an extra Rh atom in amorphous GeSe, Fermi level at mid-gap / HSE06 on r²SCAN geometries (remark: not checked against measurements; a learned potential made the glass) / charge state with the lowest formation energy: 1 e